{"formula": "POF3", "sg": "P-3m1", "xc": "r2SCAN+rVV10", "m*_DOS (electrons) [m_0]": 0.64, "effective density of states in the conduction band at 300 K [per cm³]": 1.3e+19, "energy separation to the next conduction band [eV]": 3.02, "valence-band hole effective mass [m_0]": 38, "density of states effective mass of holes [m_0]": 26, "effective density of states at the valence band edge at 300 K [per cm³]": 3.4e+21}
{"formula": "monoclinic AsLa3OSb", "sg": "P2_1/m", "xc": "r2SCAN+rVV10", "formation energy from the elements [eV atom⁻¹]": -2.15}
{"formula": "rhombohedral Ba2Li2O6Te", "sg": "R-3m", "xc": "r2SCAN shifted to the HSE06 gap", "direct-transition absorption onset at α = 1 × 10⁴ cm⁻¹ [eV]": 5.39, "calculated absorption onset relative to the band gap [eV]": 0.73, "direct-transition absorption onset at α = 10 × 10⁴ cm⁻¹ [eV]": 6.23, "direct optical absorption coefficient α at λ = 589 nm [per μm]": 0.00, "maximum theoretical PV efficiency for a 0.5-micrometer-thick absorber (direct absorption only) [%]": 0.0}
{"formula": "hexagonal Ga3IrY2", "sg": "P6_3/mmc", "xc": "DFT (r2SCAN)", "reflectance at a wavelength of 450 nm [%]": 48, "reflectance at a wavelength of 550 nm [%]": 50, "reflectance at a wavelength of 633 nm [%]": 49, "reflectance at a wavelength of 650 nm [%]": 49}